Simulation summary

## Nb₄AlC₂ in R-3m
PET-MAD-S 1.6 (machine-learned potential) results
formation energy: -0.6 eV/atom

## Ir₈Li₃HgGe₄ in I4/mmm
PBEsol results
calculated band gap: 0.0 eV

## Ca₈Bi₃PO₂ in Amm2
MACE-MPA-0 (machine-learned potential) results
lowest optical phonon at the zone centre (negative if imaginary): 22.14 cm⁻¹

## Hf₂Ni₄ZnGa in P-3m1
r²SCAN results
volume: 14 Å³/atom

## Sc₄NiIn₃ in P4/mmm, (100)-layered antiferromagnetic order
PBEsol results
density of states within about 0.4 eV of the Fermi level: 0.791 states/eV per atom
largest spin moment on one atom: 0.000 μB
energy relative to the ferromagnetic start: -9.89 meV per Ni atom

## ZrV2Te4 in Cm
r²SCAN results
mean distance from the Te site to its first shell of neighbours: 2.872 Å

## TiMo₂ in Fd-3m
AM05 results
density of states within about 0.2 eV of the Fermi level: 0.572 states/eV per atom

## InAu₂SnBi in C2/m
HISS results
calculated band gap: 0.0 eV